DFT results

[DFT (PBEsol)] monoclinic Cs₄HCl₂Br in P2/m, neutral vacancy on the Cs sublattice (V_Cs) (next to 1 Br, 3 Cl and 2 H), 32-atom cell: net magnetic moment of the simulation cell (spin only) = 1 μB, highest spin magnetic moment among all atomic sites = 0.269 μB
[DFT (r2SCAN)] γ-nickel(II) orthosilicate, Ti atom occupying a Si lattice site (Ti_Si), 1 in 4: net magnetic moment of the simulation cell (spin only) = 16 μB, highest spin magnetic moment among all atomic sites = 1.673 μB
[AK13] tetragonal Al₃NP₂ in P-4m2, Te atom occupying a P lattice site (Te_P) (site 3 of 3), 1 in 16 (remark: doubtful): net magnetic moment of the simulation cell (spin only) = 0.117 μB, highest spin magnetic moment among all atomic sites = 0.003 μB
[DFT (r2SCAN)] rhombohedral InGaAl₂S₆ in R3, Cd atom occupying an Al lattice site (Cd_Al) (site 1 of 2), 1 in 6: net magnetic moment of the simulation cell (spin only) = 1 μB, highest spin magnetic moment among all atomic sites = 0.084 μB
[DFT (r2SCAN)] CaZnSbH in R3m, Sn substituting for Sb, 12.5% Sn (remark: doubtful: the moment doesn't fit the electron count, so bands are partly filled on this k-mesh): net magnetic moment of the simulation cell (spin only) = 0.555 μB, highest spin magnetic moment among all atomic sites = 0.109 μB
[DFT (r2SCAN)] wurtzite zinc sulphide, Pd atom occupying a Zn lattice site (Pd_Zn), 1 in 18: net magnetic moment of the simulation cell (spin only) = 2 μB, highest spin magnetic moment among all atomic sites = 0.934 μB
[r2SCAN+rVV10] B2 BeTi, Cu atom occupying a Ti lattice site (Cu_Ti), 1 in 32 (remark: doubtful): net magnetic moment of the simulation cell (spin only) = 0.973 μB, highest spin magnetic moment among all atomic sites = 0.127 μB
[EV93] tetragonal CsF₂ in I4/mmm, neutral Cs self-interstitial (Csᵢ), 30-atom cell: net magnetic moment of the simulation cell (spin only) = 0.999 μB, highest spin magnetic moment among all atomic sites = 0.436 μB
[DFT (PBEsol)] AgCd2GaS4 in Pmn21, Pb substituting for Ga, 1 in 4: net magnetic moment of the simulation cell (spin only) = 0.926 μB, highest spin magnetic moment among all atomic sites = 0.142 μB
[DFT (r2SCAN)] thenardite-type cadmium orthosilicate, neutral Cd antisite on the Si site (Cd_Si), 28-atom cell: net magnetic moment of the simulation cell (spin only) = 2 μB, highest spin magnetic moment among all atomic sites = 0.323 μB
[HSEsol] monoclinic NbSeBr₃ in P2/c, neutral Nb self-interstitial (Nbᵢ), 40-atom cell: net magnetic moment of the simulation cell (spin only) = 1 μB, highest spin magnetic moment among all atomic sites = 1.075 μB
[r2SCAN+D3(BJ)] La2YLu3O9 in P3m1, Ba substituting for Lu (site 2 of 3), 1 in 9: net magnetic moment of the simulation cell (spin only) = 1 μB, highest spin magnetic moment among all atomic sites = 0.175 μB